Simulation summary

dissociation of SiN(C(CH$_3$)(NCH$_3$))(CH$_3$)* into Me-amd* and Si* on the Ru(10$\bar{1}$5) surface, Me-amd: N,N'-dimethylacetamidinate / harmonic transition-state theory on optB88-vdW//rev-vdW-DF2 (remark: the same calculation in rev-vdW-DF2 missed its lab check on barriers) / log10 of the forward rate constant in s⁻¹ at 200 °C 8.0 / log10 of the forward rate constant in s⁻¹ at 300 °C 8.8 / log10 of the forward rate constant in s⁻¹ at 400 °C 9.4 / log10 of the site-normalized backward rate constant in s⁻¹ at unit coverages, 300 °C 4.3
*CH$_3$CCHC(CH$_2$)O → *CH$_3$CCHC(CH)O + *H over Mo(321) / harmonic transition-state theory on optB88-vdW//rev-vdW-DF2 (remark: the same calculation in rev-vdW-DF2 missed its lab check on barriers) / log10 of the forward rate constant in s⁻¹ at 200 °C 5.1 / log10 of the forward rate constant in s⁻¹ at 300 °C 6.5 / log10 of the forward rate constant in s⁻¹ at 400 °C 7.5 / log10 of the site-normalized backward rate constant in s⁻¹ at unit coverages, 300 °C 2.6